First-principles data

formula & symmetry & system & method & Seebeck coefficient at 300 K (doping 1e+18 per cm³) [μV/K] & Seebeck coefficient at 300 K (doping 1e+19 per cm³) [μV/K] & Seebeck coefficient at 300 K (doping 1e+20 per cm³) [μV/K] & Seebeck coefficient at 300 K (doping 1e+21 per cm³) [μV/K] \\
\hline
GaLaBaS$_4$ & P2$_1$/m, #11 & hole-type charge carriers & r2SCAN + spin-orbit coupling & 538 & 341 & 160 & 30 \\